{"compound": "monoclinic Tm2S3", "space_group": "P2_1/m", "system": "calcium substitutional on thulium", "method": "the study of a defect (r²SCAN, against HSE06's band edges, with one trapped carrier's self-interaction removed)", "dopant's formation energy in mid-gap [eV]": 0.29}
{"compound": "tetragonal CdZnGe2P4", "space_group": "I-4", "system": "gallium substitutional on germanium", "method": "the study of a defect (r²SCAN, against HSE06's band edges)", "dopant's formation energy in mid-gap [eV]": 0.08}
{"compound": "orthorhombic ZrSnO4", "space_group": "Cmmm", "system": "scandium substitutional on zirconium", "method": "the study of a defect (r²SCAN, against HSE06's band edges, with one trapped carrier's self-interaction removed)", "dopant's formation energy in mid-gap [eV]": 0.46}
{"compound": "10H-SiC", "space_group": "P3m1", "system": "boron substitutional on silicon", "method": "the study of a defect (r²SCAN, against HSE06's band edges)", "dopant's formation energy in mid-gap [eV]": 1.51}